DFT results

Crystal, Space group, System, Functional, Remark, Heat of formation [eV atom⁻¹]
Fe5Hf4Nb, "P4/mmm, #123", ferromagnetic order, BLYP, doubtful: it includes the strain energy of another functional's geometry, -0.18
GePZr3, "Cmcm, #63", -, r²SCAN, -, -1.07
GaB2N2P, P3m1, -, r²SCAN, -, -0.41
Au2KO4P, "I-42m, #121", -, MACE-MPA-0 (machine-learned potential), -, -1.29
In2MgSSeTe2, "Pc, #7", -, r2SCAN+SOC, doubtful: it includes the strain energy of another functional's geometry, -0.78
HfPt2S8Ta, "P2/m, #10", -, r2SCAN+D3(BJ), doubtful: it includes the strain energy of another functional's geometry, -0.92
Al4BaSe4SrTe4, "C222, #21", -, GGA-PBEsol, -, -1.03
C18H10Cl2N2O4, "P2_1/c, #14", -, optB86b-vdW, doubtful: it includes the strain energy of another functional's geometry, -0.20
monogermane, "I-43m, #217", -, rev-vdW-DF2, -, 0.12
Sn2Ta, "P6_422, #181", -, MACE-MPA-0 (machine-learned potential), -, 0.11
Gd3MgO, "R-3m, #166", -, SevenNet-0 (machine-learned potential), -, -1.23
GeIn4S3, "I4/mmm, #139", -, HSE, doubtful: it includes the strain energy of another functional's geometry, -0.32